Computed values

Task: estimate the optB88-vdW result for monoclinic ordered Na0.5Li1.5BeS2 [Cm, #8] (remark: doubtful: it includes the strain energy of another functional's geometry).
Answer: mixing enthalpy with respect to Ibam Na2BeS2 and Ibam Li2BeS2 14.88 meV atom⁻¹

Q: What does optB88-vdW give for NaLiBeS2 [Ima2] (remark: doubtful: it includes the strain energy of another functional's geometry)?
A: The mixing enthalpy with respect to Ibam Na2BeS2 and Ibam Li2BeS2 is 22.51 meV atom⁻¹.